First-principles data

Formula, Symmetry, Case, Theory, Remark, Nuclear quadrupole coupling constant (NQCC) of gallium-69 [MHz], N↑ − N↓ in the atom's Voronoi cell [electrons]
hexagonal GaN, -, "vacancy–vacancy defect pair (V_{Ga}–V_{N}), charge +3, spin 3/2, about Cs symmetry, nucleus: Ga with 4 N at 1.93 to 1.94 Å, 1.93 Å from the atom with the most spin", PBEsol on HSE06 geometries, a state with opposed spins is lower; the ground state is unsure, -6.64, 0.000
β-Ga2O3, -, "magnesium substituting for gallium, charge 0, spin 1/2, on the Ga site with 6 O at a mean 2.00 Å, about C1 symmetry, nucleus: Ga with 4 O at 1.81 to 1.92 Å, 1.92 Å from the atom with the most spin", PBEsol on HSE06 geometries, -, 25.1, -0.003
monoclinic indium gallium zinc oxide InGaZnO4, "P2/m, #10", "aluminum–vacancy defect pair (Al_{Zn}–V_{Zn}), Ga and Zn ordered in rows, charge 0, spin 1/2, about C1 symmetry, nucleus: Ga with 4 O at 1.87 to 1.88 Å, 2.36 Å from the atom with the most spin", PBEsol on HSE06 geometries, this charge is never the stable one, -9.27, -0.004